First-principles data

[r2SCAN + SOC] Mg6Se5S [C2/m, No. 12], holes: Seebeck coefficient α for a doping density of 1e+18/cm³ at 600 K = 676 μV/K, Seebeck coefficient α for a doping density of 1e+19/cm³ at 600 K = 478 μV/K, Seebeck coefficient α for a doping density of 1e+20/cm³ at 600 K = 286 μV/K, Seebeck coefficient α for a doping density of 1e+21/cm³ at 600 K = 123 μV/K
[DFT-r2SCAN] Nb4Mo3Ru [Pmmm, No. 47]: plasma frequency = 6.0 eV, r.m.s. band velocity at the Fermi level = 0.66 ×10⁶ m/s, Fermi-level density of states g(EF) summed over spin = 0.52 per eV per atom, electron–phonon coupling constant λ = 0.30, transport electron-phonon coupling constant = 0.27, phonon energy ħω where cumulative λtr(ω) reaches λtr/2 = 24 meV
[DFT-r2SCAN] K2CdAu4S4 [Ibam]: root-mean-square displacement of K along one axis at 0 K = 0.069 Å, root-mean-square displacement of Cd along one axis at 0 K = 0.049 Å, root-mean-square displacement of Au along one axis at 0 K = 0.044 Å, root-mean-square displacement of S along one axis at 0 K = 0.056 Å
[DFT-r2SCAN] Ba3Sr9Al4O16F4 [P422, No. 89]: frequency of the most intense Raman mode = 678 cm-1, percentage of the total Raman spectral area in the strongest line = 21, scattering efficiency per unit path length and solid angle of the strongest Raman peak = 13 ×10⁻⁹ per cm per sr, sum of the scattering efficiencies of all Raman lines = 62 ×10⁻⁹ per cm per sr, mean optical dielectric constant = 3.28
[DFT-HSE06] SmAuSn [P6_3mc, No. 186], holes: Seebeck coefficient α for a doping density of 1e+18/cm³ at 900 K = -15 μV/K, Seebeck coefficient α for a doping density of 1e+19/cm³ at 900 K = -14 μV/K, Seebeck coefficient α for a doping density of 1e+20/cm³ at 900 K = -5 μV/K, Seebeck coefficient α for a doping density of 1e+21/cm³ at 900 K = 24 μV/K
[DFT-r2SCAN] Ba2In2O5 [C2/m], at 300 K: phonon frequency at which cumulative κ_lat reaches 50% of the total = 46 cm-1, phonon frequency at which cumulative κ_lat reaches 90% of the total = 212 cm-1
[DFT-r2SCAN] Ca2BiAlO6 [P2_1/c, No. 14], T/K = 300: median heat-carrier MFP = 34 nm, median group velocity of heat-carrying phonons = 3.4 km/s, median phonon lifetime (heat-carrying modes) = 7.6 ps
[PBEsol + SOC] alpha-Ta2C [P-3m1, No. 164]: TCR at 300 K = 0.41 % per K, volume resistivity at 77 K = 3.7 μΩ cm, resistivity of a 8 nm nanowire along the most favorable of the three axes at 300 K = 60 μΩ cm, current-weighted average electron MFP ⟨ℓ⟩ at 300 K = 15 nm, Drude scattering time τ at 300 K = 27 fs, electronic thermal conductivity κe at 300 K estimated using the Wiedemann-Franz law = 26 W/(m·K)
[DFT-r2SCAN] LaCO [C2/m, No. 12]: root-mean-square displacement of La along one axis at 0 K = 0.033 Å, root-mean-square displacement of C along one axis at 0 K = 0.072 Å, root-mean-square displacement of O along one axis at 0 K = 0.059 Å
[DFT-r2SCAN] Zn5SeS4 [I-4m2, No. 119]: powder SHG coefficient = 9.94 pm/V, d_max for E(2ω) ∥ E(ω) = 13.6 pm/V, Miller's ratio = 0.101 pm/V
[DFT-r2SCAN] ScNi3Ga2 [P63/mmc]: formation energy = -0.56 eV per atom
[DFT-r2SCAN] Sr5Si2N6 [C2/c], at 300 K: phonon frequency at which cumulative κ_lat reaches 50% of the total = 67 cm-1, phonon frequency at which cumulative κ_lat reaches 90% of the total = 295 cm-1
[HSE06 + SOC] Cu2TiTe3 [C2/m, No. 12], electrons: Seebeck coefficient α for a doping density of 1e+18/cm³ at 900 K = 38 μV/K, Seebeck coefficient α for a doping density of 1e+19/cm³ at 900 K = -29 μV/K, Seebeck coefficient α for a doping density of 1e+20/cm³ at 900 K = -224 μV/K, Seebeck coefficient α for a doping density of 1e+21/cm³ at 900 K = -82 μV/K
[DFT-r2SCAN] ScHf4N5 [I4/m, No. 87]: phonon cutoff frequency = 539 cm-1, average phonon frequency = 333 cm-1, ΘD from the first moment of the phonon DOS = 638 K, width of the largest phonon bandgap = 186 cm-1, ZPVE = 61.9 meV/atom, specific isochoric heat capacity cv at T = 298 K = 0.236 J g⁻¹ K⁻¹
[PBEsol + SOC] LaPt [Cmcm, No. 63]: Tc (μ* = 0.10) = 0.41 K, Tc (μ* = 0.16) = 0.00 K
[DFT-r2SCAN] BaAgP3O9 [P2_12_12_1, No. 19]: max. longitudinal piezo coefficient e = 0.02 C/m², longitudinal piezoelectric d constant maximised over direction = 0.5 pC/N, largest shear component of the piezoelectric strain tensor = 4.2 pC/N, hydrostatic charge coefficient dh (absolute value) = 0.0 pC/N, maximum longitudinal g coefficient = 7.5 mV m/N, largest squared thickness coupling factor = 0.0 %